DFT results

LiYTe$_{2}$ (space group P2/m) was studied in DFT-r2SCAN, where its volumetric mass density equals 4.67 g cm⁻³ and its cohesive energy E$_{c}$ equals 4.08 eV per atom. CrZr$_{2}$AsSe$_{4}$ (space group C2/m) was studied in r²SCAN+rVV10, where its volumetric mass density equals 5.66 g cm⁻³, its decomposition energy (negative if stable) equals 54 meV/atom, its cohesive energy E$_{c}$ equals 4.92 eV per atom and its electronic DOS g(E$_{F}$) equals 0.06 per eV per atom. Within r²SCAN+rVV10, NiIn$_{2}$Sn$_{3}$ (space group I4cm) (spin polarization neglected) is found to have a volumetric mass density of 7.36 g cm⁻³, a cohesive energy E$_{c}$ of 3.39 eV per atom and an electronic DOS g(E$_{F}$) of 0.368 per eV per atom. Within DFT-r2SCAN, Mn$_{2}$Co$_{3}$Ga (space group R$\bar{3}$m) is found to have a volumetric mass density of 7.66 g cm⁻³, a decomposition energy (negative if stable) of 42 meV/atom, a cohesive energy E$_{c}$ of 4.08 eV per atom and an electronic DOS g(E$_{F}$) of 0.40 per eV per atom.